1. adsorbed Al monomer at a type-B step (triangular microfacet) on Au(111): r²SCAN+rVV10 (remark: the adatom is metastable, as it's lower once it enters or rearranges the surface) energy at the step's foot relative to the terrace -0.715 eV